formula  symmetry  system  method  remark  result
gaseous Se(SiMe3)  -  name: (trimethylsilyl)selenium  ωB97M-V without VV10//ωB97X-D3(BJ)  not checked against measurements  mean static electronic polarizability 13.9 Å³
asymmetric Σ3 (55-7)/(-1-13) [1-10] tilt boundary in diamond-cubic silicon  -  -  HSE06 hybrid DFT  not checked against measurements; a lower structure may exist; the boundary was relaxed in a higher electronic state  grain boundary energy 0.637 J/m²
α-quartz SiO2  -  oxygen self-interstitial next to the hydrogen interstitial, charge 0, spin 1/2, about C1 symmetry, nucleus: O with 2 Si at 1.60 to 1.61 Å, 2.32 Å from the atom with the most spin  HSE06 hybrid DFT  -  net p spin on the atom (in its PAW sphere) 0.053 electrons
amorphous InGaZnO4 generated with a cooling rate of 270 K/ps  -  In atom (bonded to 5 O; 3.24 Å from the defect) at an O vacancy holding one H (charge +1; as H on metal; the missing O was bonded to 1 In and 2 Ga; nearest metals Ga at 1.8 Å, Ga at 2.0 Å, In at 2.5 Å, In at 3.2 Å and Zn at 3.2 Å)  r2SCAN meta-GGA  not checked against measurements; a learned potential made the glass; includes a lasting rearrangement of the glass; without the cell's charged background, about 0.2 eV higher per unit of positive charge; with the core hole its sign may differ  initial-state In 1s binding-energy shift (relative to its element's mean in the defect-free film) 0.32 eV; initial-state In 1s binding-energy shift (relative to the same atom without the defect) 0.16 eV
amorphous In-Ga-Zn oxide (In:Ga:Zn = 3:1:1)  -  O atom (bonded to 4 In; 3.55 Å from the defect) at interstitial H (charge +1; as a hydroxyl; nearest metals In at 2.6 Å, In at 2.6 Å, In at 2.8 Å, In at 2.9 Å and In at 3.1 Å)  r2SCAN meta-GGA  not checked against measurements; a learned potential made the glass; without the cell's charged background, about 0.2 eV higher per unit of positive charge; with the core hole its sign may differ  initial-state O 1s binding-energy shift (relative to its element's mean in the defect-free film) -0.49 eV; initial-state O 1s binding-energy shift (relative to the same atom without the defect) 0.00 eV
SiC  P63mc  Ti on Si's site at the Si core of the Frank partial of vacancy type, 4H polytype, Burgers vector 1/4[0001], line along ⟨11-20⟩, fault plane (0001), lowest core structure found, one defect per 12.3 Å of line  dielectric-dependent r2SCAN hybrid on r2SCAN geometries  the same calculation in r2SCAN missed its lab check in Si; the clean core has a lower form, which was corrected for  binding energy to the dislocation (positive if they attract, charge 0) 1.08 eV
clean Rh(111)  -  N atom (in NH2; bonded to 2 H, and to 2 Rh of the surface; one of 2 alike) of the adsorbed product of the step N2H4 → NH2* + NH2* (N2H4 dissociates at its N-N bond), adsorbate coverage of 1.01 per nm²  PBEsol ΔSCF on r2SCAN+rVV10 geometries  not checked against measurements; the product may have lower forms  core-level N 1s binding-energy shift (relative to N bonded to 2 H and N in gaseous N2H4, after adding the adsorbate-free surface's work function) -2.52 eV
Si0.5Ge0.5(100)-(2×1), with one H on each dimer atom versus amorphous SiO2 with 4.1 OH per nm²  -  initial uptake of Ge2H6 with no inhibitor, P_prec = 10 Pa  transition-state theory on r2SCAN+rVV10 (no better than guessing on published processes)  this method missed its lab check on sticking probabilities; first steps on ideal surfaces, not a film's selectivity; one patch of a glass that a learned potential made; the slab has a lower form; this approach missed its lab check on selectivity  log10 of the uptake rate on H-terminated SiGe over that on SiO2 (400 °C) -2.5; log10 of the uptake rate on H-terminated SiGe over that on SiO2 (500 °C) -2.1; log10 of the uptake rate on H-terminated SiGe over that on SiO2 (600 °C) -1.8